DFT results

crystal  space group  case  theory  remark  result
kesterite-type copper magnesium tin selenide  -  Mg antisite on the Cu site, 2c site (0, 0.5, 0.25)  DFT-HSE06  -  (+/0) CTL above the VBM 0.96 eV; (+/0) CTL below the CBM 0.01 eV
wurtzite beryllium oxide  -  F–F complex (F_O–F_O)  DFT-HSE06  shallow levels aren't counted  highest stable charge state 2 e
β-gallium oxide  C2/m  Al–Hf complex (Al_Ga–Hf_Ga)  DFT-HSE06  -  association energy (Fermi level at the host's own trapped hole's level, isolated defects minus complex) 0.03 eV; association energy (Fermi level in the middle of the gap, isolated defects minus complex) 0.03 eV; association energy (Fermi level at the conduction band minimum, isolated defects minus complex) 0.03 eV; association energy (neutral defects, isolated defects minus complex) 0.03 eV
V2Se9 (010)  C2/c  outermost layer 3 Se, subsurface 2 Se  r²SCAN+rVV10  -  theoretical Eg(surface) 0.89 eV
LiVO(PO4)  Pnma  (100) surface, ending in O over O2P, from the bulk band edges  DFT-HSE06  -  E_vac − E_CBM 4.2 eV
monoclinic hafnium oxide  P2_1/c  In–Sc complex (In_Hf–Sc_Hf)  DFT-HSE06  -  association energy ((In_Hf-Sc_Hf)^0 formed from In_Hf^0 + Sc_Hf^0, isolated defects minus complex) 0.20 eV; association energy ((In_Hf-Sc_Hf)^- formed from In_Hf^0 + Sc_Hf^-, isolated defects minus complex) 0.17 eV; association energy ((In_Hf-Sc_Hf)^2- formed from In_Hf^- + Sc_Hf^-, isolated defects minus complex) -0.17 eV
AlGaO3  R32  native O interstitial  r²SCAN with HSE06 band edges  further charges may be stable  zero-phonon line energy E_ZPL for capture of a hole by the defect with charge -2 3.43 eV; reorganization energy for hole capture by the q = -2 defect 1.77 eV; average phonon energy ⟨ħω⟩ for hole trapping at a defect of charge -2 42 meV; S (Huang–Rhys, lower bound) for h⁺ capture at q = -2 41.9; classical activation barrier to radiationless hole capture at a centre of charge -2 0.39 eV; vertical emission energy for radiative hole capture by the -2 state 1.67 eV
Fe3V2Ge2 (01-12)  R3m  outermost layer a half-occupied layer of Fe, subsurface 2 V, from the bulk band edges  DFT-HSE06  -  E_vac − E_CBM 3.2 eV
rutile TiO2  P42/mnm  interstitial F, in the growth that favours it most  r²SCAN with HSE06 band edges  -  formation energy at the VBM for charge state -1 4.83 eV
SrVO2(SeO3)F  Pbca  Ni on V's site, in the growth that favours it most  r²SCAN with HSE06 band edges  further charges may be stable  formation energy at the VBM for charge state +3 0.82 eV; formation energy at the VBM for charge state +2 1.18 eV; formation energy at the VBM for charge state +1 1.50 eV; formation energy at the VBM for charge state 0 3.16 eV; formation energy at the VBM for charge state -1 6.03 eV; formation energy at the VBM for charge state -2 9.24 eV
CdGa4As4S  R3m  Si on Ga's site, site 3a at 0 0 0.4  DD-RSH-CAM  -  (+/0) CTL above the VBM 1.42 eV; (+/0) CTL below the CBM 0.00 eV
BiVO4  Pbcn  interstitial O  r²SCAN with HSE06 band edges  -  (2+/+) CTL above the VBM 1.12 eV; (2+/+) CTL below the CBM 2.61 eV; (+/0) CTL above the VBM 1.29 eV; (+/0) CTL below the CBM 2.44 eV; (0/2−) CTL above the VBM 1.80 eV; (0/2−) CTL below the CBM 1.93 eV